PW6B95-D3(BJ) on a saddle from the learned potential OrbMol-v2 predicts that the gas-phase protolysis NbI5 + HN(CH3)2 → Nb(N(CH3)2)I4 + HI (remark: not checked against measurements; DFT didn't confirm this saddle) has an electronic energy of the transition state for step 1 of 2 on the singlet pathway relative to the separated reactants of 4.2 kJ/mol.